{"compound": "amorphous In-Ga-Zn oxide (In:Ga:Zn = 1:3:2)", "system": "Ga atom (bonded to 4 O; 2.49 Å from the defect) at interstitial H (charge +1; as a hydroxyl; nearest metals Ga at 2.4 Å, Ga at 2.5 Å, Ga at 2.5 Å, Ga at 2.7 Å and In at 3.2 Å)", "method": "DFT-r2SCAN", "remark": "such values missed their lab check; a learned potential made the glass", "NQCC C_Q for Ga-71 [MHz]": -17.4, "electric-field-gradient (EFG) asymmetry η": 0.72}
{"compound": "low-density amorphous InGaZnO₄ (4.75 g/cm³)", "system": "Ga atom (bonded to 4 O; 3.34 Å from the defect) at interstitial H (charge +1; as a hydroxyl; nearest metals Ga at 2.4 Å, Zn at 2.5 Å, Zn at 2.7 Å, Zn at 2.7 Å and Zn at 3.2 Å)", "method": "HSE06 on r²SCAN geometries", "remark": "such values missed their lab check; a learned potential made the glass", "NQCC C_Q for Ga-71 [MHz]": 14.8}
{"compound": "an adatom of Mo on free-standing monolayer 2H-WSe2", "method": "rev-vdW-DF2", "remark": "the same atoms are lower as another defect; not checked against measurements", "E^f[D^0] with bcc Mo as the Mo reservoir [eV]": 5.90}
{"compound": "dissociative electron attachment to gas-phase TiHF yielding TiH⁻ + F", "method": "PBE0-D3(BJ)//ωB97X-D3(BJ)", "remark": "not checked against measurements", "thermochemical onset at 0 K [eV]": 5.60}
{"compound": "gas-phase ion-pair formation e⁻ + CH2=C=O → CO⁺ + CH2⁻ + e⁻", "system": "parent molecule: ketene", "method": "CCSD(T)//ωB97X-D3(BJ)", "remark": "not checked against measurements", "thermochemical onset at 0 K [eV]": 16.63}
{"compound": "amorphous HfO₂ film surface with an areal OH density of 6.7/nm²", "system": "reaction O-H* + BCl3 → O-BCl2* + HCl, 1.19 nm² cell, gas at 10 Pa", "method": "transition-state theory on optB88-vdW//r²SCAN+rVV10", "remark": "r2SCAN+rVV10 missed its lab check on sticking probabilities; includes a surface proton's move; one patch of a glass that a learned potential made; the products lie above the transition state; the saddle covers only an earlier part of the step; with estimated vibrations", "activation energy for reaction out of the adsorbed state from the Arrhenius equation at 250 °C [eV]": 0.33, "log10 of the rate constant from the adsorbed state in s⁻¹ at 250 °C": 10.0}
{"compound": "cobalt disilicide (CoSi₂)", "space_group": "Fm3̄m, #225", "system": "Zn interstitial defect", "method": "PBEsol + defect scattering theory", "remark": "not checked against measurements; may not be converged with the cell's size", "specific residual resistivity (dilute limit) [μΩ cm per at.%]": 5.06}
{"compound": "dissociation of adsorbed OC(O)CC(O)CFO into adsorbed OC(O)CC(O)CO and F on Cu(111)", "method": "rev-vdW-DF2", "remark": "a lower path, on which other bonds change too, may exist", "dTS(C-F), breaking bond [Å]": 1.68, "ν‡ (magnitude of the imaginary frequency, fixed slab) [cm^-1]": 174, "Q_ads^TS (Bader, net) [e]": -1.48, "zero-point energy correction to the forward activation energy [eV]": -0.11}
{"compound": "gas-phase dissociation InMe2(nPr)⁺ → InMe(nPr)⁺ + CH3", "method": "ωB97M-V//ωB97X-D3(BJ)", "remark": "not checked against measurements", "energy of dissociation at 0 K [eV]": 0.83}
{"compound": "amorphous In-Ga-Zn-O (In:Ga:Zn = 4:1:1)", "system": "In atom (neighbours O at 2.10, 2.11, 2.13 and 2.31 Å; H at 1.82 and 2.29 Å; nearest metal In at 3.17 Å; 1.82 Å from the defect) at an O vacancy holding two H (charge 0; as two H on metals; the missing O was bonded to 3 In and 1 Zn; nearest metals In at 2.1 Å, In at 2.1 Å, In at 2.1 Å, In at 3.3 Å and In at 3.8 Å)", "method": "LAK on r²SCAN geometries", "remark": "such values missed their lab check, which had only other elements; a learned potential made the glass; includes a lasting rearrangement of the glass", "C_Q(¹¹⁵In) [MHz]": -233, "electric-field-gradient (EFG) asymmetry η": 0.45}
{"compound": "gaseous GaFI2⁻", "system": "doublet, anion of: fluorodiiodogallium", "method": "ωB97X-D3(BJ)", "harmonic vibrational wavenumber (mode 1 of 6, in increasing order) [cm^-1]": 53, "harmonic vibrational wavenumber (mode 2 of 6, in increasing order) [cm^-1]": 122, "harmonic vibrational wavenumber (mode 3 of 6, in increasing order) [cm^-1]": 126, "harmonic vibrational wavenumber (mode 4 of 6, in increasing order) [cm^-1]": 196, "harmonic vibrational wavenumber (mode 5 of 6, in increasing order) [cm^-1]": 223, "harmonic vibrational wavenumber (mode 6 of 6, in increasing order) [cm^-1]": 575}
{"compound": "copper dialuminide (CuAl₂)", "space_group": "I4/mcm, #140", "system": "free-standing (110) slab, 0.71 nm thick,, 7 atomic layers, both faces Al-terminated and cut 0.77 Å above the next Cu layer", "method": "RPBE on rescaled r²SCAN geometries", "electronic density of states at the Fermi energy, N(EF) [states/(eV atom)]": 0.428}
{"compound": "the gas-phase dissociative ionization e⁻ + TaClBr3 → TaClBr2 + Br⁺ + 2 e⁻", "method": "B2GP-PLYP-D3(BJ)//ωB97X-D3(BJ)", "remark": "not checked against measurements; a ground state's spin is unsure", "thermochemical onset at 0 K [eV]": 15.62}
{"compound": "gas-phase silylation TS for MoOCl₃ + Si₂H₆ → MoO(SiH₃)Cl₂ + SiH₃Cl", "system": "doublet path", "method": "ωB97X-D3(BJ)", "imaginary frequency ν‡ (absolute value) [cm^-1]": 205, "Mo–Si bond length (additional bond between the reactants) [Å]": 2.90, "Mayer bond order of the additional Mo–Si bond between the two reactants": 0.30, "Hirshfeld charge of the first reactant fragment [e]": -0.12, "net unpaired spin population on the atoms from the first reactant": 0.98}
{"compound": "H atom loss from gaseous BH₂(AsH₃) to form BH(AsH₃)", "method": "B2GP-PLYP-D3(BJ)//ωB97X-D3(BJ)", "remark": "not checked against measurements; a ground state's spin is unsure; a species has a lower, rearranged form; the neutral has a lower form", "energy required to break the bond at T = 0 K [eV]": 4.23}
{"compound": "elemental ruthenium (Ru)", "space_group": "P6₃/mmc, #194", "system": "cleavage along a (0001) plane doped with Ca at Ru sites, 3.95 Ca per nm² or 1 per 4 primitive cells of the plane, neutral cell, cut between atomic planes 2.13 Å apart", "method": "DFT-r2SCAN", "remark": "not checked against measurements", "change in rigid work of separation per Ca atom relative to the pure crystal [eV]": -1.53, "peak tensile stress in unrelaxed cleavage [GPa]": 31.7, "peak traction change Δσ_max/σ_max,0 relative to the pure crystal [%]": -20.0}
{"compound": "wz-AlN with a cation-site Sc concentration of 16.7%", "system": "(0001) film at +1% biaxial strain, one quasi-random Al40Sc8N48 cell", "method": "DFT-PBEsol", "remark": "not checked against measurements", "cell parameter a [Å]": 3.219, "lattice constant c [Å]": 4.947}
{"compound": "MgAl2", "space_group": "I41/amd", "system": "r2SCAN structure", "method": "PBEsol + Boltzmann transport with a constant mean free path", "remark": "not checked against measurements", "Δρ⊥/ρ0 (orbital, averaged over three axes, Bλ = 100 T·nm) [%]": 8.1, "Δρ⊥/ρ0 (orbital, averaged over three axes, Bλ = 1000 T·nm) [%]": 120, "three-axis-averaged longitudinal orbital magnetoresistance at Bλ = 100 T·nm [%]": 4.8, "three-axis-averaged longitudinal orbital magnetoresistance at Bλ = 1000 T·nm [%]": 51}
{"compound": "gaseous Ti(C6H6)2", "method": "PBE0-D3(BJ)", "total dipole moment [D]": 0.00, "HOMO energy [eV]": -4.35, "calculated H-L gap [eV]": 3.21, "zero-point vibration energy [kJ mol⁻¹]": 530.1, "Sm° (T = 298 K) [J/(mol K)]": 394}
{"compound": "SiF₃CH₃/MoSi₂(101̄1) (hexagonal phase, Si termination)", "method": "r²SCAN+rVV10//rev-vdW-DF2", "remark": "the same calculation in rev-vdW-DF2 missed its lab check on binding energies", "G_ads (harmonic), 10 Pa, 200 °C [eV]": 0.79, "G_ads (harmonic), 10 Pa, 300 °C [eV]": 1.01, "G_ads (harmonic), 10 Pa, 400 °C [eV]": 1.23}
{"compound": "gas-phase reaction InCl2(OH) → InCl2 + OH", "method": "CCSD(T)//PBE0-D3(BJ)", "remark": "not checked against measurements", "bond dissociation enthalpy, ΔH_298 [kJ mol⁻¹]": 344.1}
{"compound": "the gas-phase reaction Hf(SiMe3)(NMe2)3 → Hf(NMe2)3 + SiMe3", "method": "a collision-limit estimate on PBE0-D3(BJ)", "remark": "not checked against measurements", "upper-limit estimate of log10(k∞ / s⁻¹) at T = 200 °C": -10.6, "upper-limit estimate of log10(k∞ / s⁻¹) at T = 300 °C": -5.3, "upper-limit estimate of log10(k∞ / s⁻¹) at T = 400 °C": -1.6}
{"compound": "pristine TiN(100)", "system": "reaction [CH3O]* + Mo(NtBu)2(NMe2)2 → NMe2* + [CH3O]Mo(NtBu)2(NMe2) (Mo(NtBu)2(NMe2)2 = bis(tert-butylimido)bis(dimethylamido)molybdenum) at a full inhibitor layer of trimethoxy(propyl)silane (bound by Si(nPr)(OMe)3 → SiC5H13O2* + CH3O*; 1.7 per nm²), 1.78 nm² cell", "method": "r²SCAN+rVV10", "remark": "an unconfirmed saddle", "reacting Mo-O distance at the transition state [Å]": 2.58, "reacting N-Ti distance at the transition state [Å]": 4.03, "reacting Mo-N distance at the transition state [Å]": 2.03, "reacting O-Ti distance at the transition state [Å]": 2.57}
{"compound": "Si(111), with one H on each top Si atom", "system": "etch step (*Si)2Si(OH)2 + H2O(g) + H2O(g) → (*Si)Si(OH)3 + *SiH + H2O(g) (H2O breaking the Si-Si back bond, with a second H2O as the proton's relay; once the site has reacted with 1 H2O), 1.15 nm² cell", "method": "HSE06-D3(BJ)//r²SCAN+rVV10", "remark": "not checked against measurements; other bonds change too", "energy of reaction between the separated reactants and the separated products [eV]": -0.59, "reaction energy before product desorption, relative to the separated reactants [eV]": -0.87, "desorption energy (E_des) of the gas-phase product [eV]": 0.28}
{"compound": "gas-phase dissociative electron attachment e⁻ + BH2(vinyl) → BH(vinyl)⁻ (rearranged) + H", "method": "CCSD(T)//ωB97X-D3(BJ)", "remark": "not checked against measurements", "thermochemical onset at 0 K [eV]": 2.13}
{"compound": "MgRh6P4", "space_group": "P-6m2", "system": "r2SCAN structure", "method": "HSE06 + Boltzmann transport with a constant relaxation time", "remark": "the same calculation in r2SCAN missed its lab check on Hall coefficients for a constant mean free path; the mean Hall coefficient's sign depends on the scattering that is assumed", "ordinary RH (B ∥ a, B → 0, 295 K) [×10⁻¹⁰ m³/C]": -4.20, "ordinary weak-field Hall coefficient at 295 K with the field along the c axis (negative for electron-like carriers) [×10⁻¹⁰ m³/C]": -0.819, "orientationally averaged weak-field ordinary Hall coefficient at 295 K [×10⁻¹⁰ m³/C]": -3.08}
{"compound": "monoclinic P21/c Hf₀.₅Zr₀.₅O₂ doped with 25% Ti on the cation sites", "system": "stress-free, one quasi-random Hf12Zr12Ti8O64 cell", "method": "DFT (LDA)", "mean static relative permittivity at constant strain": 22.2, "smallest principal component of the clamped static dielectric tensor": 17.0, "intermediate principal low-frequency dielectric constant at constant strain, ionic plus electronic": 23.4, "highest principal component of the static clamped-strain permittivity": 26.3}
{"compound": "SiOCH, modeled as methylated amorphous SiO₂ with 2.8 Si-CH₃ and 1.4 OH per nm²", "system": "reaction O-H* + AlEt3 → O-AlEt2* + C2H6 (AlEt3 = triethylaluminium) at a full inhibitor layer of (dimethylamino)trimethylsilane (bound by SiMe3(NMe2) + H* → SiC3H9* + C2H7N; 0.7 per nm²), 1.45 nm² cell", "method": "r²SCAN+rVV10", "remark": "one patch of a glass that a learned potential made; the slab may have a lower form", "reacting H-C distance at the transition state [Å]": 1.55, "reacting Al-O distance at the transition state [Å]": 1.95, "reacting O-H distance at the transition state [Å]": 1.17, "reacting Al-C distance at the transition state [Å]": 2.12}
{"compound": "4H-carborundum", "space_group": "P6₃mc, #186", "system": "Y at the Si position, 4H polytype, charge -1, on the Si site with 4 C at 1.88 to 1.89 Å, atom: Si with 4 C at 1.81 to 1.93 Å, 3.1 Å from the defect", "method": "HSE06 ΔSCF on r²SCAN geometries", "remark": "such values missed their lab check; the frozen core may make Si's shifts 10 to 20% too large", "Si 2p XPS chemical shift vs. the equivalent site in the defect-free crystal [eV]": -0.53, "Si 2p core-level shift with respect to the site-averaged pristine bulk value [eV]": -0.51}
{"compound": "transition state of the gas-phase protolysis Al(CH3CH(CH3)O)(CH3)2 + HCl → Al(CH3CH(CH3)O)(CH3)Cl + CH4", "system": "singlet path", "method": "ωB97X-D3(BJ)", "d(H–C) of the forming bond [Å]": 1.66, "Mayer bond order of the incipient H···C bond": 0.20}
{"compound": "Cl at the Mo(110)/TaN(0001) coincidence interface with N-terminated WC-type TaN", "system": "one solute atom per 1.05 nm², matched at 15:14 surface cells, rotated by 0.4°, TaN strained by 1.4% and -0.7%", "method": "DFT-r2SCAN", "remark": "not checked against measurements; an idealized interface, with no sites tried inside the TaN", "solute segregation energy to the lowest-energy site from a substitutional site in bulk Mo (negative if bound) [eV]": -1.51}
{"compound": "gas-phase dissociation SnMe3Br⁺ → SnMe3⁺ + Br", "method": "ωB97M-V//ωB97X-D3(BJ)", "remark": "not checked against measurements", "energy of dissociation at 0 K [eV]": 0.86}